Computed values

the intermediate in the aqueous oxidation of the Ge-Si bond of GeH-Si at a corner of a ten-atom cage cut from silicon and capped with H, as on a (111) face, with Si elsewhere (a cluster model of SiGe) by peracetic acid (3 further explicit waters, etchant at 1 mol/L, multistep oxidation; at this point: with the bond whole) was studied in ωB97M-V/SMD//B3LYP-D4, where its Wiberg index of the scissile Ge–Si bond to the leaving group equals 0.92, its IAO charge on the central Ge atom equals -0.13 e and its intrinsic atomic orbital (IAO) charge of the departing silicon equals 0.51 e.
Within ωB97M-V/SMD//B3LYP-D4, TS1 for Ge–Si bond cleavage in Ge(SiH3)(OH)2-SiH3 (SiGe cluster model) by aqueous HF2⁻ (1 further explicit water, etchant at 1 mol/L, associative path; at this point: Ge-F forms) is found to have a Wiberg index of the scissile Ge–Si bond to the leaving group of 0.93, an IAO charge on the central Ge atom of 0.86 e, an intrinsic atomic orbital (IAO) charge of the departing silicon of 0.41 e and a forming-bond Ge–F Wiberg index of 0.09.
Within ωB97M-V/SMD//B3LYP-D4, the third transition state in the aqueous oxidation of the Ge-Si bond of Ge(SiH3)(OH)2-SiH3 (a cluster model of SiGe) by H2O2 (2 further explicit waters, etchant at 1 mol/L, multistep oxidation; at this point: Ge-O forms, Ge-Si breaks, O-O breaks and 3 H transfers) is found to have a Wiberg index of the scissile Ge–Si bond to the leaving group of 0.37, an IAO charge on the central Ge atom of 0.63 e, an intrinsic atomic orbital (IAO) charge of the departing silicon of 0.84 e and a forming-bond Ge–O Wiberg index of 0.18.
the first transition state in the aqueous oxidation of the Ge-Si bond of Ge(SiH3)2F-SiH3 (a cluster model of SiGe) by peracetic acid (3 further explicit waters, etchant at 1 mol/L, multistep oxidation; at this point: Si-O forms and H transfer) was studied in ωB97M-V/SMD//B3LYP-D4, where its Wiberg index of the scissile Ge–Si bond to the leaving group equals 0.93, its IAO charge on the central Ge atom equals 0.33 e and its intrinsic atomic orbital (IAO) charge of the departing silicon equals 0.54 e.
Within ωB97M-V/SMD//B3LYP-D4, the third transition state in the aqueous cleavage of the Ge-Si bond of Ge(OH)2F-SiH3 (a cluster model of SiGe) by HF2⁻ (3 further explicit waters, etchant at 1 mol/L, associative path; at this point: Ge-Si breaks) is found to have a Wiberg index of the scissile Ge–Si bond to the leaving group of 0.10, an IAO charge on the central Ge atom of 1.84 e and an intrinsic atomic orbital (IAO) charge of the departing silicon of -0.25 e.
Within ωB97M-V/SMD//B3LYP-D4, the transition state in the aqueous oxidation of the Ge-Si bond of GeH2(SiH3)-SiH3 (a cluster model of SiGe) by H2O2 with H3O⁺ (3 further explicit waters, etchant at 1 mol/L, its parts already together, one-step oxidation; at this point: Ge-O forms, Si-O forms, Ge-Si breaks, O-O breaks and 2 H transfers) (remark: probably too high, as this functional overestimates saddles with a long O-O bond) is found to have a Wiberg index of the scissile Ge–Si bond to the leaving group of 0.71, an IAO charge on the central Ge atom of 0.10 e, an intrinsic atomic orbital (IAO) charge of the departing silicon of 0.60 e and a forming-bond Ge–O Wiberg index of 0.17.
the first intermediate in the aqueous oxidation of the Ge-Si bond of Ge(OH)3-SiH3 (a cluster model of SiGe) by H2O2 (3 further explicit waters, etchant at 1 mol/L, multistep oxidation; at this point: with the bond whole) was studied in ωB97M-V/SMD//B3LYP-D4, where its Wiberg index of the scissile Ge–Si bond to the leaving group equals 0.82, its IAO charge on the central Ge atom equals 1.25 e and its intrinsic atomic orbital (IAO) charge of the departing silicon equals 0.58 e.
Within ωB97M-V/SMD//B3LYP-D4, the second transition state in the aqueous oxidation of the Ge-Si bond of Ge(SiH3)(OH)2-SiH3 (a cluster model of SiGe) by H2SO5 (3 further explicit waters, etchant at 1 mol/L, its parts already together, multistep oxidation; at this point: Si-O forms, Ge-Si breaks, O-O breaks and H transfer) is found to have a Wiberg index of the scissile Ge–Si bond to the leaving group of 0.71, an IAO charge on the central Ge atom of 0.93 e and an intrinsic atomic orbital (IAO) charge of the departing silicon of 0.45 e.
Within ωB97M-V/SMD//B3LYP-D4, the second transition state in the aqueous oxidation of the Ge-Si bond of Ge(SiH3)2(OH)-SiH3 (a cluster model of SiGe) by HO2⁻ (3 further explicit waters, etchant at 1 mol/L, multistep oxidation; at this point: Ge-Si breaks) is found to have a Wiberg index of the scissile Ge–Si bond to the leaving group of 0.25, an IAO charge on the central Ge atom of 0.05 e and an intrinsic atomic orbital (IAO) charge of the departing silicon of 0.89 e.
Within ωB97M-V/SMD//B3LYP-D4, TS1 for Ge-Si cleavage of GeH(SiH3)F-SiH3 (SiGe cluster model) by aqueous F⁻ (3 further explicit waters, etchant at 1 mol/L, associative path; at this point: Ge-F forms) is found to have a Wiberg index of the scissile Ge–Si bond to the leaving group of 0.97, an IAO charge on the central Ge atom of 0.54 e and an intrinsic atomic orbital (IAO) charge of the departing silicon of 0.44 e.
Within ωB97M-V/SMD//B3LYP-D4, the first transition state in the aqueous oxidation of the Ge-Si bond of GeF3-SiH3 (a cluster model of SiGe) by peracetic acid (3 further explicit waters, etchant at 1 mol/L, multistep oxidation; at this point: Si-O forms, Ge-Si breaks and H transfer) is found to have a Wiberg index of the scissile Ge–Si bond to the leaving group of 0.88, an IAO charge on the central Ge atom of 1.46 e and an intrinsic atomic orbital (IAO) charge of the departing silicon of 0.50 e.
the first intermediate in the aqueous cleavage of the Ge-Si bond of Ge(OH)3-SiH3 (a cluster model of SiGe) by water (3 further explicit waters, in pure water, associative path; at this point: adduct) was studied in ωB97M-V/SMD//B3LYP-D4, where its Wiberg index of the scissile Ge–Si bond to the leaving group equals 0.90, its IAO charge on the central Ge atom equals 1.31 e and its intrinsic atomic orbital (IAO) charge of the departing silicon equals 0.39 e.
the intermediate in the aqueous oxidation of the Ge-Si bond of GeH2(OH)-SiH3 (a cluster model of SiGe) by H2O2 (3 further explicit waters, etchant at 1 mol/L, multistep oxidation; at this point: with the bond whole) was studied in ωB97M-V/SMD//B3LYP-D4, where its Wiberg index of the scissile Ge–Si bond to the leaving group equals 0.46, its IAO charge on the central Ge atom equals 0.27 e and its intrinsic atomic orbital (IAO) charge of the departing silicon equals 0.82 e.
Within ωB97M-V/SMD//B3LYP-D4, the transition state in the aqueous oxidation of the Ge-Si bond of GeH(GeH3)(SiH3)-SiH3 (a cluster model of SiGe) by peracetic acid (3 further explicit waters, etchant at 1 mol/L, one-step oxidation; at this point: Ge-O forms, Si-O forms, Ge-Si breaks, O-O breaks and H transfer) is found to have a Wiberg index of the scissile Ge–Si bond to the leaving group of 0.74, an IAO charge on the central Ge atom of -0.10 e, an intrinsic atomic orbital (IAO) charge of the departing silicon of 0.66 e and a forming-bond Ge–O Wiberg index of 0.14.
TS2 of the aqueous Ge(SiH3)2F-SiH3 + H2O reaction (Ge–Si cleavage, cluster model of SiGe) (3 further explicit waters, in pure water, associative path; at this point: Ge-Si breaks and 2 H transfers) was studied in ωB97M-V/SMD//B3LYP-D4, where its Wiberg index of the scissile Ge–Si bond to the leaving group equals 0.03, its IAO charge on the central Ge atom equals 0.88 e and its intrinsic atomic orbital (IAO) charge of the departing silicon equals -0.18 e.
the transition state in the aqueous cleavage of the Ge-Si bond of GeH2(SiH3)-SiH3 (a cluster model of SiGe) by H3PO4 (3 further explicit waters, etchant at 1 mol/L, direct path with no adduct; at this point: Ge-O forms, Ge-Si breaks and 3 H transfers) was studied in ωB97M-V/SMD//B3LYP-D4, where its Wiberg index of the scissile Ge–Si bond to the leaving group equals 0.21, its IAO charge on the central Ge atom equals 0.53 e, its intrinsic atomic orbital (IAO) charge of the departing silicon equals -0.05 e and its forming-bond Ge–O Wiberg index equals 0.50.
Within ωB97M-V/SMD//B3LYP-D4, the intermediate in the aqueous oxidation of the Ge-Si bond of Ge(GeH3)2(OH)-SiH3 (a cluster model of SiGe) by H2O2 (3 further explicit waters, etchant at 1 mol/L, multistep oxidation; at this point: with the bond whole) is found to have a Wiberg index of the scissile Ge–Si bond to the leaving group of 0.37, an IAO charge on the central Ge atom of 0.14 e and an intrinsic atomic orbital (IAO) charge of the departing silicon of 0.85 e.
the transition state in the aqueous cleavage of the Ge-Si bond of GeH2(SiH3)-SiH3 (a cluster model of SiGe) by HCl (3 further explicit waters, etchant at 1 mol/L, its parts already together, direct path with no adduct; at this point: Ge-Cl forms, Ge-Si breaks and H transfer) was studied in ωB97M-V/SMD//B3LYP-D4, where its Wiberg index of the scissile Ge–Si bond to the leaving group equals 0.15, its IAO charge on the central Ge atom equals 0.41 e, its intrinsic atomic orbital (IAO) charge of the departing silicon equals -0.09 e and its forming-bond Ge–Cl Wiberg index equals 0.70.
the third transition state in the aqueous oxidation of the Ge-Si bond of Ge(OSiH3)3-SiH3 (a cluster model of SiGe under its native oxide) by H2O2 (3 further explicit waters, etchant at 1 mol/L, multistep oxidation; at this point: Ge-O forms, O-O breaks and H transfer) was studied in ωB97M-V/SMD//B3LYP-D4, where its Wiberg index of the scissile Ge–Si bond to the leaving group equals 0.18, its IAO charge on the central Ge atom equals 1.00 e, its intrinsic atomic orbital (IAO) charge of the departing silicon equals 0.92 e and its forming-bond Ge–O Wiberg index equals 0.23.
Within ωB97M-V/SMD//B3LYP-D4, the second transition state in the aqueous cleavage of the Ge-Si bond of Ge(SiH3)(OH)2-SiH3 (a cluster model of SiGe) by water (helped by NH3) (3 further explicit waters, etchant at 1 mol/L, associative path; at this point: Ge-Si breaks) (remark: the vibrations don't confirm a saddle) is found to have a Wiberg index of the scissile Ge–Si bond to the leaving group of 0.10, an IAO charge on the central Ge atom of 1.28 e and an intrinsic atomic orbital (IAO) charge of the departing silicon of -0.30 e.
Within ωB97M-V/SMD//B3LYP-D4, the intermediate in the aqueous oxidation of the Ge-Si bond of GeH3-SiH3 (a cluster model of SiGe) by H2O2 (3 further explicit waters, etchant at 1 mol/L, multistep oxidation; at this point: with the bond whole) is found to have a Wiberg index of the scissile Ge–Si bond to the leaving group of 0.93, an IAO charge on the central Ge atom of 0.16 e and an intrinsic atomic orbital (IAO) charge of the departing silicon of 0.54 e.
the first intermediate in the aqueous oxidation of the Ge-Si bond of Ge(SiH3)(OH)2-SiH3 (a cluster model of SiGe) by HO2⁻ (no further explicit waters, etchant at 1 mol/L, multistep oxidation; at this point: with the bond whole) was studied in ωB97M-V/SMD//B3LYP-D4, where its Wiberg index of the scissile Ge–Si bond to the leaving group equals 0.58, its IAO charge on the central Ge atom equals 0.62 e and its intrinsic atomic orbital (IAO) charge of the departing silicon equals 0.76 e.
Within ωB97M-V/SMD//B3LYP-D4, the transition state in the aqueous cleavage of the Ge-Si bond of GeH2(SiH3)-SiH3 (a cluster model of SiGe) by H2F3⁻ (3 further explicit waters, etchant at 1 mol/L, direct path with no adduct; at this point: Ge-F forms, Ge-Si breaks and 2 H transfers) is found to have a Wiberg index of the scissile Ge–Si bond to the leaving group of 0.14, an IAO charge on the central Ge atom of 0.63 e, an intrinsic atomic orbital (IAO) charge of the departing silicon of -0.06 e and a forming-bond Ge–F Wiberg index of 0.51.
Within ωB97M-V/SMD//B3LYP-D4, the third transition state in the aqueous oxidation of the Ge-Si bond of Ge(SiH3)(OH)2-SiH3 (a cluster model of SiGe) by peracetic acid (3 further explicit waters, etchant at 1 mol/L, multistep oxidation; at this point: Ge-O forms, Ge-Si breaks, O-O breaks and 2 H transfers) is found to have a Wiberg index of the scissile Ge–Si bond to the leaving group of 0.67, an IAO charge on the central Ge atom of 0.69 e, an intrinsic atomic orbital (IAO) charge of the departing silicon of 0.69 e and a forming-bond Ge–O Wiberg index of 0.09.